zircon-type yttrium vanadate, (100) facet, 3.6 Å thick film by PET-MAD-S 1.6 (machine-learned potential) -> surface energy per unit area 0.74 J m-2
monoclinic Sb4P3Cl3 (Pm, #6) by PBE+D3(BJ) -> a-axis length 11.26 Å, lattice parameter b 3.833 Å, cell parameter along the c axis 11.56 Å, β (conventional cell) 90.26 °
monoclinic BiSb3SeTe5 (Cm, #8), 2D form, thickness of 3 layers by r2SCAN+rVV10 (remark: doubtful) -> E_vac − E_VBM 4.55 eV
monoclinic FeCo3 (P2/m, #10), (001) facet, 8.1 Å thick film by PBE (remark: doubtful: it includes the strain energy of another functional's geometry) -> surface energy per unit area 2.18 J m-2
cubic Cu3Ir (Pm-3m, #221) by PBEsol -> ΔH_f 0.13 eV per atom
ST12 germanium, neutral V_Ge defect (site 2 of 2), 24-atom supercell, elemental reference states by PBE -> formation energy 1.76 eV
orthorhombic boron monophosphide (Imm2, #44), ε_biaxial = -1.2%, strain plane (110) by mBJ -> computed max. energy gap near E_F 1.926 eV, computed energy gap between occupied and unoccupied states 1.926 eV [measured: unstrained BP (F-43m): band gap 2.0 eV (298 K)]
trigonal ordered In0.5Ga0.5P0.5As0.5 (P3m1, #156), Si_Ga defect (next to 4 As), 1/9 substitution by MACE-MPA-0 (machine-learned potential) -> substitution energy 0.85 eV